LaZnAl (space group Pnma), neutral interstitial O (Oᵢ), 24-atom cell, from the pure elements by r²SCAN → defect formation energy -4.4 eV
Ir₄Rh (space group R3̄m), neutral Rh on the Ir site (RhIr) (next to 9 Ir and 3 Rh), 35-atom cell, Rh-rich by SevenNet-0 (machine-learned potential) → defect formation energy 0.0 eV
Zr3Nb2Ge3 (space group P63/mcm), neutral Nb vacancy, 32-atom cell, from the pure elements by HSE06 (remark: doubtful: it includes the strain energy of another functional's geometry) → defect formation energy 2.4 eV
ordered InP₀.₅Sb₀.₅ (space group Pm), neutral In on the P site (InP) (site 2 of 3), 24-atom cell, from the pure elements by MS0 (remark: doubtful: it includes the strain energy of another functional's geometry) → defect formation energy 1.7 eV
Cs2LiCoC6N6 (space group Fm-3m), neutral Cs vacancy, 32-atom cell, from the pure elements by MACE-MPA-0 (machine-learned potential) → defect formation energy 3.8 eV
H₂HgNCl (space group Pmma), neutral H self-interstitial (Hᵢ), 40-atom cell, from the pure elements by HSE06+D3(BJ) (remark: doubtful: it includes the strain energy of another functional's geometry) → defect formation energy 0.6 eV
Nb₂MoN₃ (space group P6̄m2), neutral Mo on the Nb site (MoNb) (site 2 of 3), 48-atom cell, from the pure elements by HSE06 (remark: doubtful: it includes the strain energy of another functional's geometry) → defect formation energy 2.3 eV
V₃Cr₅ (space group P4/mmm), neutral vacancy on the Cr sublattice (v_Cr) (next to 9 Cr and 5 V), 32-atom cell, Cr-rich by r²SCAN+rVV10 → defect formation energy 3.5 eV
La₂BiSbTe₂ (space group P4̄m2), neutral Te self-interstitial (Teᵢ), 24-atom cell, from the pure elements by MACE-MPA-0 (machine-learned potential) → defect formation energy 2.8 eV
YbCu₄Al₈ (space group Immm), neutral Yb on the Al site (YbAl) (14-fold site), 26-atom cell, from the pure elements by HSE06 (remark: doubtful: it includes the strain energy of another functional's geometry) → defect formation energy 1.7 eV
GaAl6P3As4 (space group Imm2), neutral Ga-on-As antisite (site 4 of 4), 28-atom cell, from the pure elements by PET-OMat-S (machine-learned potential) → defect formation energy 2.8 eV
YCuSi (space group Pmmm), neutral vacancy on the Y sublattice (VY) (next to 4 Cu and 8 Si), 24-atom cell, from the pure elements by GGA-PBEsol → defect formation energy 4.6 eV
In4GaAs4Sb (space group Imm2), neutral Ga-on-In antisite (site 1 of 4), 30-atom cell, from the pure elements by GGA-PBEsol → defect formation energy -0.2 eV
La₂Au₃AgAl₄ (space group P4̄m2), neutral vacancy on the Al sublattice (VAl) (site 1 of 3), 30-atom cell, from the pure elements by GGA-PBEsol → defect formation energy 2.2 eV
ordered ZnSe₀.₅Te₀.₅ (space group R3m), neutral vacancy on the Te sublattice (VTe) (site 1 of 4), 48-atom cell, from the pure elements by HSE06 (remark: doubtful: it includes the strain energy of another functional's geometry) → defect formation energy 3.3 eV
Mg₂Zr₂Ti (space group I4/mmm), neutral vacancy on the Mg sublattice (VMg), 65-atom cell, from the pure elements by r²SCAN+SOC (remark: doubtful: it includes the strain energy of another functional's geometry) → defect formation energy 1.5 eV
CrIr2Rh (space group I4/mmm), neutral Cr vacancy, 32-atom cell, from the pure elements by r²SCAN → defect formation energy 2.5 eV
Zr₄TiZn (space group Cmmm), neutral Ti on the Zn site (TiZn), 36-atom cell, from the pure elements by r²SCAN+rVV10 → defect formation energy 0.6 eV
WMo₃S₂Te₆ (space group Pm), neutral vacancy on the Mo sublattice (VMo) (site 1 of 3), 24-atom cell, from the pure elements by HSE06+D3(BJ) (remark: doubtful: it includes the strain energy of another functional's geometry) → defect formation energy 3.0 eV
Ta3NbC2N2 (space group P-6m2), neutral Ta-on-Nb antisite, 32-atom cell, from the pure elements by HSE06 (remark: doubtful: it includes the strain energy of another functional's geometry) → defect formation energy -0.1 eV
SrTiPt₂Al (space group I4̄m2), neutral vacancy on the Sr sublattice (VSr), 25-atom cell, from the pure elements by PET-OMAD-S (machine-learned potential) → defect formation energy 3.0 eV
BaAuIn₃ (space group I4mm), neutral vacancy on the In sublattice (VIn) (4-fold site), 25-atom cell, from the pure elements by r²SCAN+SOC (remark: doubtful: it includes the strain energy of another functional's geometry) → defect formation energy 1.3 eV
ScAgZrS₄ (space group Imma), neutral vacancy on the Ag sublattice (VAg), 28-atom cell, from the pure elements by PET-OMAD-S (machine-learned potential) → defect formation energy 1.0 eV
Ba3Sr3Ca8 (space group P-1), neutral Sr-on-Ca antisite (next to 4 Ba, 6 Ca and 2 Sr), 28-atom cell, from the pure elements by LDA (remark: doubtful: it includes the strain energy of another functional's geometry) → defect formation energy -0.2 eV
BaPbOsO₆ (space group P312), neutral interstitial H (Hᵢ), 27-atom cell, from the pure elements by r²SCAN (remark: doubtful: it includes the strain energy of another functional's geometry) → defect formation energy -1.1 eV
Sc₄CNSe₂ (space group P2/m), neutral vacancy on the Sc sublattice (VSc) (next to 2 C and 1 N), 32-atom cell, from the pure elements by r²SCAN → defect formation energy 4.1 eV
ScHf₃Al₈ (space group P3m1), neutral vacancy on the Al sublattice (VAl) (site 2 of 4), 36-atom cell, from the pure elements by r²SCAN → defect formation energy 2.2 eV
NpPd₅Al₂ (space group Fmmm), neutral vacancy on the Pd sublattice (VPd) (12-fold site), 32-atom cell, from the pure elements by GGA-PBEsol → defect formation energy 2.0 eV
Pd₅Cu₃ (space group Cmmm), neutral vacancy on the Pd sublattice (VPd) (site 2 of 3), 32-atom cell, Pd-rich by GGA-PBEsol → defect formation energy 1.5 eV
Zn3SSe2 (space group P3m1), neutral S vacancy (site 1 of 2), 36-atom cell, from the pure elements by GGA-PBEsol → defect formation energy 3.7 eV
MgYAu₄Al₂ (space group R3̄m), neutral vacancy on the Mg sublattice (VMg), 32-atom cell, from the pure elements by PET-MAD-S 1.6 (machine-learned potential) → defect formation energy 1.3 eV
In₂GaAlTe₄ (space group I4̄2m), neutral Te on the Ga site (TeGa), 32-atom cell, from the pure elements by GGA-PBEsol → defect formation energy 2.2 eV